{"compound": "Cd3HgSe4 (110)", "space_group": "Pmc21, #26", "system": "11.3 Å film", "method": "GGA-PBEsol", "surface formation energy [J/m^2]": 0.26}
{"compound": "Pb2PdCl6 (001)", "space_group": "P21/c, #14", "system": "4.0 Å film", "method": "CHGNet 0.3.0 (machine-learned potential)", "surface formation energy [J/m^2]": 0.04}
{"compound": "MgRh2In", "space_group": "Fm-3m", "system": "(110) surface, 4.4 Å film", "method": "r²SCAN", "surface formation energy [J/m^2]": 1.63}
{"compound": "ScSe2 (001)", "space_group": "C2/m, #12", "system": "20.9 Å film", "method": "GGA-PBEsol", "surface formation energy [J/m^2]": 0.40}
{"compound": "YScRhPt", "space_group": "P4mm", "system": "(110) surface, 4.7 Å film", "method": "HSE12s", "remark": "doubtful: it includes the strain energy of another functional's geometry", "surface formation energy [J/m^2]": 1.20}
{"compound": "La2FeCoCGe2", "space_group": "Cm", "system": "(010) surface, 6.0 Å film", "method": "GGA-PBEsol", "surface formation energy [J/m^2]": 1.74}
{"compound": "Ti2CrZn", "space_group": "P4/mmm", "system": "(110) surface, 6.5 Å film", "method": "vdW-DF2", "remark": "doubtful: it includes the strain energy of another functional's geometry", "surface formation energy [J/m^2]": 1.94}
{"compound": "Hf2CuGe", "space_group": "P21/m", "system": "(001) surface, 14.0 Å film", "method": "HSE", "remark": "doubtful: it includes the strain energy of another functional's geometry", "surface formation energy [J/m^2]": 2.37}
{"compound": "westerveldite (iron arsenide)", "system": "(001) surface, 11.8 Å film", "method": "HSEsol", "remark": "not the ground state; doubtful: it includes the strain energy of another functional's geometry", "surface formation energy [J/m^2]": 0.77}
{"compound": "Pd6Ge2As (10-10)", "space_group": "P-62m, #189", "system": "17.8 Å film", "method": "HSE03", "remark": "doubtful: it includes the strain energy of another functional's geometry", "surface formation energy [J/m^2]": 1.31}
{"compound": "Ba3GeO", "space_group": "Pnma", "system": "(100) surface, 15.1 Å film", "method": "MACE-MPA-0 (machine-learned potential)", "surface formation energy [J/m^2]": 0.30}
{"compound": "BaSnS3 (010)", "space_group": "Pnma, #62", "system": "7.9 Å film", "method": "MACE-MPA-0 (machine-learned potential)", "surface formation energy [J/m^2]": 0.28}
{"compound": "NiPo", "space_group": "P63/mmc", "system": "(10-10) surface, 14.4 Å film", "method": "GGA-PBEsol", "surface formation energy [J/m^2]": 0.69}
{"compound": "Zn5SSe2Te2 (100)", "space_group": "I-4m2, #119", "system": "6.1 Å film", "method": "GGA-PBEsol", "surface formation energy [J/m^2]": 0.40}
{"compound": "Ga3Al2As3Sb2 (010)", "space_group": "Cm, #8", "system": "6.2 Å film", "method": "PET-MAD-S 1.6 (machine-learned potential)", "surface formation energy [J/m^2]": 0.69}
{"compound": "YBiO4", "space_group": "P2/c", "system": "(001) surface, 10.9 Å film", "method": "r²SCAN", "surface formation energy [J/m^2]": 1.17}
{"compound": "Hf2Co3Ge (10-10)", "space_group": "P63/mmc, #194", "system": "4.3 Å film", "method": "MACE-MPA-0 (machine-learned potential)", "surface formation energy [J/m^2]": 2.25}
{"compound": "TiW2Mn (110)", "space_group": "F-43m, #216", "system": "10.8 Å film", "method": "MACE-MPA-0 (machine-learned potential)", "surface formation energy [J/m^2]": 2.66}
{"compound": "Ba2ZnSn (110)", "space_group": "Fm-3m, #225", "system": "11.6 Å film", "method": "GGA-PBEsol", "surface formation energy [J/m^2]": 0.49}
{"compound": "BSi2P (110)", "space_group": "I-42d, #122", "system": "8.8 Å film", "method": "vdW-DF3-opt2", "remark": "doubtful: it includes the strain energy of another functional's geometry", "surface formation energy [J/m^2]": 1.99}
{"compound": "Ti3Sn (110)", "space_group": "Cmcm, #63", "system": "15.0 Å film", "method": "r²SCAN", "surface formation energy [J/m^2]": 1.66}
{"compound": "Sc4S (10-11)", "space_group": "R-3m, #166", "system": "8.8 Å film", "method": "HSE", "remark": "doubtful: it includes the strain energy of another functional's geometry", "surface formation energy [J/m^2]": 0.90}
{"compound": "Y2Hf2N3", "space_group": "C2/m", "system": "(010) surface, 5.0 Å film", "method": "PET-OMAD-S (machine-learned potential)", "surface formation energy [J/m^2]": 1.89}
{"compound": "NaAlI4", "space_group": "I-4", "system": "(100) surface, 10.7 Å film", "method": "r2SCAN+rVV10", "remark": "doubtful: it includes the strain energy of another functional's geometry", "surface formation energy [J/m^2]": 0.08}